Calculated properties

At the HSE06 on r2SCAN geometries level, a Ga atom (bonded to 5 O at 1.82 to 2.21 Å) in non-crystalline Ga2O3 (undefected host, quenched structure no. 7) (remark: such values missed their lab check; a learned potential made the glass; the sign means little, as η is near 1) shows a ⁷¹Ga quadrupolar coupling constant C_Q of 16.1 MHz. According to PBEsol, copper diffusion along the coincidence-site-lattice interface between iridium (111) and titanium-terminated TiN(111) (16:13 lattice match, 13.9° rotation, strains of 0.8% and 0.8% in TiN) (remark: the same calculation in r2SCAN missed its lab check; an idealized interface; metastable, as the host can rebuild around the defect) has a segregation energy, E_seg, with respect to the most stable bulk site in Ir (negative for attraction) of -0.25 eV. At the HSE06 on r2SCAN geometries level, an H atom (neighbours Ga at 1.67 Å (which has 4 O), Ga at 1.82 Å (4 O); nearest O at 2.35 and 2.46 Å) at an O vacancy with two H 3.9 and 4.1 Å away (charge 0; as two H on metals; the missing O was bonded to 3 Ga; the metals nearest to the vacant site are Ga at 2.1 Å, Ga at 2.1 Å, Ga at 2.8 Å, Ga at 2.9 Å and Ga at 2.9 Å) in In-Ga-O in the amorphous phase (In:Ga at. ratio 1:5) (remark: such values missed their lab check, which had only other elements; a learned potential made the glass; includes a lasting rearrangement of the glass) shows a ²H quadrupolar coupling constant (C_Q) of 0.051 MHz and an asymmetry η_Q of the quadrupole coupling tensor of 0.70. At the HSE06 on r2SCAN geometries level, an In atom (neighbours O at 2.07, 2.17, 2.23, 2.41 and 2.45 Å; H at 1.78 Å; nearest metal Zn at 2.98 Å; 1.78 Å from the defect) at interstitial H (charge -1; as H on metal; nearest metals In at 1.8 Å, Zn at 2.7 Å, In at 2.8 Å, Zn at 2.9 Å and Zn at 2.9 Å) in amorphous In-Zn oxide (In:Zn = 1:5) (remark: such values missed their lab check, which had only other elements; a learned potential made the glass; usually not the lowest form at this charge; includes a lasting rearrangement of the glass) shows a quadrupole coupling constant C_Q of ¹¹⁵In of -451 MHz and an asymmetry η_Q of the quadrupole coupling tensor of 0.29. At the HSE06 level, Ga on Al's site next to Zn on Al's site in alpha-Al2O3 (R-3c) (charge 0, spin 1/2, about C1 symmetry, nucleus: O with 3 Al at 1.88 to 2.02 Å, with the most spin) (remark: HSE06, which gave the structure, may spread the hole too far) shows a Fermi contact hyperfine coupling a_iso of ¹⁷O of -44.5 MHz, an electron–nuclear dipolar coupling constant T for ¹⁷O (A∥ = A_iso + 2T) of -99.1 MHz, an e²qQ/h for ¹⁷O of -10.9 MHz, an asymmetry of the EFG tensor of 0.28, a site spin magnetisation (Voronoi-cell integration) of 0.619 electrons and a PAW-sphere s spin population of the atom of 0.010 electrons. According to optB88-vdW//rev-vdW-DF2, Pt(111) with adsorbed CHCHCCHCHC (remark: the same calculation in rev-vdW-DF2 missed its lab check) has a formation energy referenced to gas-phase CH4 and H2 of 6.20 eV. At the r2SCAN level, an O atom (bonded to 3 Ga; 2.89 Å from the defect) at an O vacancy holding one H (charge -1; as H on metal; the missing O was bonded to 3 Ga; nearest metals Ga at 1.9 Å, Ga at 2.1 Å, Ga at 2.4 Å, Ga at 2.7 Å and Ga at 3.4 Å) in amorphous In-Ga oxide (In:Ga = 1:2) (remark: not checked against measurements; a learned potential made the glass; it may ionize in a larger cell; metals trap two of the electrons, and in HSE06 such forms are almost never as stable as charge +1; without the cell's charged background, about 0.2 eV higher per unit of positive charge; with the core hole its sign may differ) shows an initial-state ΔBE(O 1s) vs. the O mean in the defect-free film of 0.27 eV and an initial-state O 1s core-level shift (CLS) from the same atom's binding energy in the pristine structure of 0.17 eV. According to r2SCAN+rVV10, a C atom (in a molecule with no bond to the surface; bonded to 3 H and C; one of 2 alike) of intact adsorbed Ru(EtCp)2 on amorphous HfO2 with a surface OH density of 6.7 nm⁻² (coverage = 0.84/nm2) (remark: one small patch, and a learned potential made the glass) has a r(C-H) of 1.09 Å, a r(C-C) of 1.52 Å and a vertical position with respect to the top non-H surface atom prior to adsorption of 0.6 Å.